First-principles data

MgCp2 adsorbed on Si(100)-(2×1), with one NH2 and one H on each dimer, and every NH2 on the same side of the row, molecular adsorbate, areal density 0.85 nm⁻²
functional: r2SCAN+rVV10
remark: partly dissociated, with a bond stretched by over 18%
slab deformation energy: 0.35 eV
E(adsorbate in adsorbed geometry) − E(relaxed free adsorbate): 1.53 eV
interaction energy of the strained adsorbate and surface in the distortion/interaction analysis: -2.78 eV
nonlocal correlation contribution to the adsorption energy (dispersion): -0.48 eV